Simulation summary

formula	symmetry	case	theory	average volume per atom [Å^3/atom]
Ba2 Fe1 O6 Ta1	P4/mmm, tetragonal	antiferromagnetic order between adjacent (110) planes	PBE	13.9
Br2 Pb1 Sb1 Sc1	P-6m2, hexagonal	-	r2SCAN+rVV10	43.6